| Formula | Symmetry | Theory | CIELAB lightness L* | a* (CIELAB colour) | CIELAB b* | Chroma C* |
|---|---|---|---|---|---|---|
| Zn8Cu2Pt | Imm2 | r2SCAN | 83 | -1 | 0.00 | 1 |
| Pt9TiSc2 | P4/mmm | r2SCAN | 82 | -2 | -1 | 2 |
| Rh2Te3 | R-3c | r2SCAN | 78 | -4 | 0.00 | 4 |
| Ir4Rh5W | P1 | r2SCAN | 89 | 0.00 | 1 | 1 |
| TaRhIrPt | Pmmm | r2SCAN | 82 | -3 | 0.00 | 3 |
| GaAuBa2P | P21/m | r2SCAN+rVV10 | 63 | -1 | -9 | 9 |
| Ga2AgPtSr | P4/nmm | r2SCAN | 85 | 1 | 1 | 2 |
| ScCu2In | P63/mmc | r2SCAN | 73 | -1 | 1 | 1 |
| Al2CaSrSi2 | P-3m1 | r2SCAN | 67 | -6 | -8 | 10 |
| Zn8IrNi2 | Cmmm | r2SCAN | 80 | 3 | 9 | 10 |
| Sc4AsSe3 | I4/mmm | r2SCAN | 45 | 9 | -15 | 17 |
| InAg2Mg | P4/mmm | r2SCAN | 88 | 1 | -4 | 4 |
| TlAg3MnSe4 | P-43m | r2SCAN+rVV10 | 48 | 13 | -18 | 22 |
| Ga3Pd2Zr2 | C2/m | r2SCAN | 77 | 1 | 5 | 5 |
| Zn9Cu2Zr3 | Immm | r2SCAN | 77 | 0.00 | 4 | 4 |
| In2Pd2Sc | R-3m | r2SCAN | 78 | 2 | 9 | 10 |